{"compound": "BaMgPtGe₂", "space_group": "No. 119", "method": "r²SCAN", "reflectance at a wavelength of 450 nm [%]": 46, "reflectance at a wavelength of 550 nm [%]": 49, "reflectance at a wavelength of 633 nm [%]": 44, "reflectance at a wavelength of 650 nm [%]": 44}
{"compound": "C6H10O", "space_group": "P212121", "method": "r2SCAN+rVV10", "calculated band-gap energy [eV]": 4.05}